Calculated properties

When an O atom (bonded to C, and to Ge of the surface; accepting an H bond from O) of intact adsorbed acetylacetone (enol) on bare Ge(100) in the p(2×2) buckled-dimer reconstruction (areal coverage of 0.78 per square nanometer) is calculated with HSE06 ΔSCF on r2SCAN+rVV10 geometries, the O 1s core-electron binding energy (CEBE) from the adsorbate-free substrate's vacuum level on a scale anchored to one measured line is 535.90 eV. We ran RPBE ΔSCF on r2SCAN+rVV10 geometries on an F atom (bonded to H, and to Mo of the surface; donating an H bond to O) of intact adsorbed HF on 0.5 ML O(3-fold hollow)/Mo(110)-(2×1) (areal coverage of 0.89 per square nanometer) (remark: its lab check passed, but had no case like this; at best metastable, as a reacted form is lower) and found that its F 1s XPS peak position on a Fermi-referenced binding-energy scale calibrated with one measured line is 686.02 eV. We ran r2SCAN+rVV10//rev-vdW-DF2 on CHCC(C)CC(ads) on Ru(10-11) (remark: the same calculation in rev-vdW-DF2 missed its lab check) and found that its formation energy with CH4(g) and H2(g) as reference states is 7.94 eV. When the reaction Al(py)* + 3 F* → Al vacancy + AlF3(py)(g) (py = pyridine) at a top Al atom (originally bonded to 5 F) on five-coordinate site of α-AlF3(01-12) (in-plane supercell area: 1.92 nm2) is calculated with r2SCAN+rVV10 (remark: not checked against measurements), the energy to desorb the etch product is 5.95 eV.